First-principles data

Q: What does r²SCAN+rVV10 give for RbCdInP2 (C2/m)?
A: The nearest-neighbour bond length d(In–P) is 2.54 Å, the nearest-neighbour bond length d(Cd–P) is 2.58 Å and the nearest-neighbour bond length d(Rb–P) is 3.38 Å.

Q: What does DFT-r2SCAN give for RhPt2Bi4 (C2/m)?
A: The nearest-neighbour bond length d(Pt–Bi) is 2.77 Å and the nearest-neighbour bond length d(Rh–Bi) is 2.77 Å.

Task: estimate the r²SCAN+rVV10 result for GaBi (Cmcm).
Answer: Ga–Ga nearest-neighbor distance 2.74 Å and nearest-neighbour bond length d(Ga–Bi) 3.03 Å

Q: What does r²SCAN+rVV10 give for C₈H₈Br₄ (P2₁/c, monoclinic)?
A: The nearest-neighbour bond length d(C–H) is 1.09 Å, the C–C nearest-neighbor distance is 1.34 Å and the nearest-neighbour bond length d(C–Br) is 1.90 Å.

Task: estimate the DFT-r2SCAN result for Ta5W (C2/m).
Answer: nearest-neighbour bond length d(Ta–W) 2.78 Å and Ta–Ta nearest-neighbor distance 2.83 Å

Task: estimate the DFT-r2SCAN result for Ni2RuInB (P4/mmm).
Answer: nearest-neighbour bond length d(Ni–B) 1.96 Å, nearest-neighbour bond length d(Ru–B) 2.02 Å and nearest-neighbour bond length d(Ru–In) 2.77 Å

Q: What does r²SCAN+U give for PbMgNiO₄ (Imma, orthorhombic)?
A: The nearest-neighbour bond length d(Mg–O) is 1.99 Å, the nearest-neighbour bond length d(Ni–O) is 2.09 Å and the nearest-neighbour bond length d(Pb–O) is 2.13 Å.

Q: What does r²SCAN+rVV10 give for Tl₂US₄ (Pbam, orthorhombic)?
A: The nearest-neighbour bond length d(U–S) is 2.45 Å and the nearest-neighbour bond length d(Tl–S) is 3.09 Å.